Simulation summary

PBE predicts that Sn2TeS [P4/mmm] (on the lattice of Pb2TeS) has a bulk elastic modulus of 32 GPa.
MACE-MPA-0 (machine-learned potential) gives tetragonal ScYN2 [P4/mmm] a bulk elastic modulus of 184 GPa.
PBEsol gives tetragonal hafnium zirconate (HfZrO4) [I41/a] a bulk elastic modulus of 195 GPa.
PET-OMAD-S (machine-learned potential) gives monoclinic PtPdHg2 [C2/m] a bulk elastic modulus of 141 GPa.
PBE+D3(BJ) predicts that rhombohedral Nb2Mo2O11 [R-3m] has a bulk elastic modulus of 48 GPa.
PBEsol predicts that cubic Mg3CdO4 [Pm-3m] has a bulk elastic modulus of 153 GPa.
MACE-MPA-0 (machine-learned potential) predicts that rhombohedral Mg2SnSiO6 [R3] has a bulk elastic modulus of 155 GPa.
r2SCAN predicts that CuO [F-43m] has a bulk elastic modulus of 159 GPa.